Calculated properties

When the CHCl⁻ + F dissociation channel of isolated CHFCl⁻ is calculated with ωB97M-V//ωB97X-D3(BJ) (remark: not checked against measurements), the 0 K dissociation energy is 4.79 eV. When the reaction IrF(NH2)⁺(g) → Ir(NH2)⁺(g) + F(g) is calculated with ωB97M-V//ωB97X-D3(BJ) (remark: not checked against measurements), the 0 K dissociation energy is 3.69 eV. When the reaction CrOBr⁺(g) → CrBr⁺(g) + O(g) is calculated with ωB97M-V//ωB97X-D3(BJ) (remark: not checked against measurements; unsure, as CCSD(T) disagrees; a ground state's spin is unsure), the 0 K dissociation energy is 3.55 eV. When the gas-phase dissociation α-terpinene⁺ → C10H15⁺ (SMILES C[C](C)C1=CC=C(C)CC1) + H (parent molecule: 1-isopropyl-4-methyl-1,3-cyclohexadiene) is calculated with ωB97M-V//ωB97X-D3(BJ) (remark: not checked against measurements), the 0 K dissociation energy is 2.10 eV. We ran ωB97M-V//ωB97X-D3(BJ) on the reaction LaBr2⁺(g) → LaBr⁺(g) + Br(g) (remark: not checked against measurements) and found that its 0 K dissociation energy is 4.20 eV. When the gas-phase dissociation AlCl(SMe)⁻ → Al(SMe)⁻ + Cl is calculated with ωB97M-V//ωB97X-D3(BJ) (remark: not checked against measurements), the 0 K dissociation energy is 5.17 eV. When the gas-phase fragmentation reaction [CoBr(CO)3]⁺ → [CO]⁺ + CoBr(CO)2 is calculated with ωB97M-V//ωB97X-D3(BJ) (remark: not checked against measurements; a ground state's spin is unsure), the 0 K dissociation energy is 6.65 eV. We ran ωB97M-V//ωB97X-D3(BJ) on the dissociation of Se(OH)⁺ into Se and OH⁺ in the gas phase (remark: not checked against measurements) and found that its 0 K dissociation energy is 6.66 eV. We ran ωB97M-V//ωB97X-D3(BJ) on the gas-phase dissociation GaMe2(nBu)⁻ → GaMe2⁻ + nBu (remark: not checked against measurements; the ion is at best metastable) and found that its 0 K dissociation energy is 1.96 eV. We ran ωB97M-V//ωB97X-D3(BJ) on the gas-phase dissociation Sb(SiMe3)2⁺ → Sb(SiMe3)⁺ (rearranged) + SiMe3 (remark: not checked against measurements; a ground state's spin is unsure) and found that its 0 K dissociation energy is 3.09 eV. We ran ωB97M-V//ωB97X-D3(BJ) on the gas-phase dissociation AsH2(NEt2)⁺ → AsH2 + NEt2⁺ (rearranged) (remark: not checked against measurements; the ion is at best metastable) and found that its 0 K dissociation energy is -0.26 eV. When Lu(OH)⁺ formation via neutral loss of OH from Lu(OH)2⁺ in the gas phase is calculated with ωB97M-V//ωB97X-D3(BJ) (remark: not checked against measurements), the 0 K dissociation energy is 5.10 eV. We ran ωB97M-V//ωB97X-D3(BJ) on the gas-phase reaction TaCl3Br⁻ → TaCl2Br + Cl⁻ (remark: not checked against measurements; a ground state's spin is unsure) and found that its 0 K dissociation energy is 2.87 eV. We ran ωB97M-V//ωB97X-D3(BJ) on the gas-phase dissociation PCl2(NEtMe)⁺ → PCl2⁺ + NEtMe (remark: not checked against measurements; the ion is at best metastable) and found that its 0 K dissociation energy is 3.07 eV. We ran ωB97M-V//ωB97X-D3(BJ) on the gas-phase dissociation Mg(iPr)Cl⁺ → MgCl + iPr⁺ (remark: not checked against measurements) and found that its 0 K dissociation energy is 1.45 eV. When the gas-phase dissociation InH(NEt2)⁺ → In(NEt2)⁺ + H is calculated with ωB97M-V//ωB97X-D3(BJ) (remark: not checked against measurements), the 0 K dissociation energy is 1.83 eV.